Computed values

WMoSeTe3 (P3m1) by PBE0@PBE -> theoretical smallest direct gap 1.908 eV